HSE06 hybrid DFT predicts that an interstitial fluorine atom (F_i) in rhombohedral MoS2 (remark: a lower state may be missing; this method missed its lab check) has a max. stable charge state q of 1 e and a lowest stable charge state of -1 e.

r2SCAN with HSE06 band edges predicts that interstitial Zn in zinc-blende BP (space group F-43m) (remark: a lower state may be missing; a further charge may be stable) has a max. stable charge state q of 2 e and a lowest stable charge state of 0.00 e.

r2SCAN with HSE06 band edges gives substitutional iron on the indium site (Fe_In) in ordered In0.125Al0.875N (space group Cm) (an ordered alloy) (remark: this method missed its lab check) a max. stable charge state q of 2 e and a lowest stable charge state of -1 e.

HSE06 hybrid DFT predicts that substitutional arsenic on the oxygen site (As_O) in ferroelectric TaLiO3 (remark: a further charge may be stable; not checked against measurements) has a max. stable charge state q of 3 e and a lowest stable charge state of -1 e.